DFT results

Q: What does DFT-r2SCAN give for orthorhombic Ba₂Cu₂O₅ (Pbam, no. 55) (remark: the magnetic order is undecided)?
A: The net magnetization is 0.03 μB per atom.